r²SCAN+rVV10 predicts that AgMgGaTe3 (space group C2221) has a bulk modulus of 45 GPa.
r²SCAN+rVV10 gives monoclinic RhBi2 a bulk modulus of 98 GPa.
r²SCAN predicts that potassium tellurite (K2TeO3) (space group P-3) has a bulk modulus of 27 GPa.
r²SCAN predicts that Ba3Sc(CO3)F7 (space group Cmcm) has a bulk modulus of 64 GPa.
r²SCAN+U predicts that BaMn3Ti18O38 (space group R-3) has a bulk modulus of 178 GPa.
r²SCAN+U gives BaCu2O2 (space group I41/amd) a bulk modulus of 76 GPa.
r²SCAN+rVV10 gives La3ScSe6 (space group R-3) a bulk modulus of 54 GPa.
r²SCAN predicts that SmCu4P2 (space group P42/mnm) has a bulk modulus of 129 GPa.
r²SCAN+rVV10 predicts that In2GeSe (space group I-42d) has a bulk modulus of 51 GPa.
r²SCAN predicts that Ca2InRuO6 (space group C2/m) has a bulk modulus of 165 GPa.
r²SCAN gives Y5BSe4 (space group I4/m) a bulk modulus of 79 GPa.
r²SCAN gives TbCo4B (space group P6/mmm) a bulk modulus of 168 GPa.
r²SCAN+U gives ZnMnFe4O8 (space group F-43m) a bulk modulus of 178 GPa.
r²SCAN gives Cu8Ge (space group I4/mmm) a bulk modulus of 156 GPa.
r²SCAN+rVV10 gives Rb2Zn3SiP4 (space group C222) a bulk modulus of 40 GPa.
r²SCAN+rVV10 gives AgCuHgSnS4 (space group I-4) a bulk modulus of 68 GPa.
r²SCAN gives CeOs2Si2 (space group I4/mmm) a bulk modulus of 154 GPa.
r²SCAN gives ordered ZnSe0.2S0.8 (space group I-4m2) a bulk modulus of 76 GPa.
r²SCAN+U gives Li2Co3NbO8 (space group P63mc) a bulk modulus of 184 GPa.
r²SCAN gives CaLa2Cu6 (space group P6/mmm) a bulk modulus of 67 GPa.
r²SCAN predicts that Sc3Au4Al7 (space group C2/m) has a bulk modulus of 114 GPa.
r²SCAN+rVV10 predicts that Sn3WO6 (space group P63) has a bulk modulus of 39 GPa.
r²SCAN+rVV10 predicts that TlGaSe3 (space group P21/c) has a bulk modulus of 17 GPa.
r²SCAN gives Nb5Ge3 (space group I4/mcm) a bulk modulus of 190 GPa.
r²SCAN predicts that V3C (space group Cmcm) has a bulk modulus of 259 GPa.
r²SCAN gives Ca4Rh3 (space group C2/c) a bulk modulus of 46 GPa.
r²SCAN gives ScInSe2 (space group R-3m) a bulk modulus of 45 GPa.
r²SCAN+rVV10 gives AgRhS2 (space group R-3m) a bulk modulus of 103 GPa.
r²SCAN gives Ni3InH (space group Pm-3m) a bulk modulus of 183 GPa.
r²SCAN predicts that rhombohedral samarium has a bulk modulus of 33 GPa. Experimentally, it has a bulk modulus of 37.8 GPa (rhombohedral, 300 K).
r²SCAN+rVV10 predicts that BiInSe3 (space group P21/m) has a bulk modulus of 36 GPa.
r²SCAN gives InGaAsP (space group R3m) a bulk modulus of 68 GPa.